{"formula": "Si(001)-2×1 surface without adsorbates", "case": "band of the scissor of SiH2 bonded to C and Ge (one mode per cell) at the reacting site after the step SiH3CH3(g) → SiH2CH3* + H* (at neighbouring atoms of two dimers in one row (bare Si and bare Ge)), cell covering 2.4 square nanometres", "xc": "GGA-PBEsol", "remark": "not checked against measurements; the product may have lower forms", "infrared intensity (per cell, field normal to the surface) [km/mol]": 12}
{"formula": "(101) surface of α-cristobalite SiO2 with 4.9 NH2 groups per nm²", "case": "band of the Si-N stretch of NH bonded to Hf and Si (mixed with the motion of the slab's own bonds; one mode per cell) at the reacting site after the step N-H* + HfCl4 → N-HfCl3* + HCl, cell covering 1.6 square nanometres", "xc": "HSE06-D3(BJ)", "remark": "not checked against measurements; one of several forms of this termination; the product may have lower forms", "infrared intensity (per cell, field normal to the surface) [km/mol]": 130}